Simulation summary

## monoclinic hafnium(IV) oxide in P2₁/c, monoclinic, defect pair of a calcium-for-hafnium substitution and a vacancy on the oxygen sublattice (CaHf–VO), on the O site with 3 Hf neighbours at a mean 2.08 Å, net spin 0 μB at charge 0 and 1 μB at charge -1, in a metastable form at charge -1
r2SCAN results
generalised configuration coordinate offset ΔQ between the 0 and -1 charge states: 3.45 amu^½ Å
maximum ionic displacement between the 0 and -1 charge states: 0.30 angstrom

## diamond cubic Si in Fd-3m, Ga on Si's site next to Ga on Si's site, net spin 1 μB at charge -1 and 0 μB at charge -2
DD-r²SCAN results
remark: the pair isn't bound at some charges
generalised configuration coordinate offset ΔQ between the -1 and -2 charge states: 1.61 amu^½ Å
maximum ionic displacement between the -1 and -2 charge states: 0.10 angstrom

## β-trisilicon tetranitride, defect pair of a vacancy on the nitrogen sublattice and interstitial hydrogen (V_{N}–Hᵢ), on the N site with 3 Si neighbours at a mean 1.74 Å, net spin 0 μB at charge -2 and 1 μB at charge -3
HSE06 results
generalised configuration coordinate offset ΔQ between the -2 and -3 charge states: 1.86 amu^½ Å
maximum ionic displacement between the -2 and -3 charge states: 0.17 angstrom